compound; symmetry; system; functional; remark; result; observed
Ni3 Pd1 Si4; Pm; -; GFN1-xTB (tight binding); doubtful: it relaxed to a cell whose proportions differ from the given one's by over 8%; volume per atom 14.4 Å3/atom; -
monoclinic hafnium dioxide; P2_1/c; -; PBE; -; E_f -3.47 eV atom⁻¹; formation enthalpy -1144.7 kJ/mol (monoclinic, 298 K)
2H-copper(I) gallium oxide; P6_3/mmc; -; PET-OMat-S (machine-learned potential); -; lowest optical-branch frequency at the BZ center (negative for an imaginary mode) 44.71 cm-1; -
SnPtS4; P3m1; -; r²SCAN+D3(BJ); -; E_f -0.53 eV atom⁻¹; -
Ta3SbO10; Pm; -; PBE; -; electron effective mass m* 0.63 m0; -
hexagonal-diamond germanium; -; 2H diamond input geometry; Tersoff (force field); -; "elastic constant C44 53.63 GPa; energy per atom referenced to the P63/mmc structure 0.00 meV per atom; ν_VRH 0.195; Vickers hardness HV from an empirical formula 8.770 GPa; polycrystalline longitudinal sound velocity 5.362 km s⁻¹; vt (polycrystal) 3.301 km s⁻¹"; "Ge (Fd-3m): longitudinal speed of sound 5.18 km/s (293 K), transverse speed of sound 3.26 km/s; Ge (diamond, Fd-3m): Poisson's ratio 0.27 (300 K), Vickers hardness 780 kgf/mm²"
SnGe2SiO8; C2/m; -0.5% biaxial strain in the (001) plane; r2SCAN; -; electron effective mass m* 0.29 m0; -
HfSiO4 (hafnium(IV) silicate); Cmmm; same cell size and shape as TiSiO4; HSE06; -; calculated minimum direct band gap 3.408 eV; -
As1 Ga1 In1 N1; R3m; at a pressure of 2 GPa; optB88-vdW; -; density of electronic states g(E) within roughly 0.2 eV on either side of the Fermi level 0.240 states/eV per atom; -
As1 Sb3 Zn6; R-3m; -; PBEsol; -; volume per atom 23.1 Å3/atom; -
Ce2 Ni1 Si3; P-6m2; -; PBEsol; -; volume per atom 18.5 Å3/atom; -
AlSb; I-4m2; -; PET-OMAD-S (machine-learned potential); -; E_f 0.04 eV atom⁻¹; AlSb (zincblende, F-43m): formation enthalpy -50.2 kJ/mol, or -0.26 eV/atom (300 K)